Computed values

Ga<sub>2</sub>Ge<sub>4</sub>O<sub>10</sub>(O<sub>2</sub>) (P-1, #2), temperature: 300, grain: 20 by Boltzmann equation in PET-OMAD, on a structure that the potential relaxed and DFT didn't → phonon mean-free-path at a normalised accumulated thermal conductivity of 0.5 at room temperature (Peierls–Boltzmann equation, ML interatomic potential) 17.2 nm, orientationally averaged lattice thermal conductivity κ<sub>lat</sub> with grain-boundary scattering (d = 20 nm, T = 300 K, ML potential, BTE) 2.08 W/m-K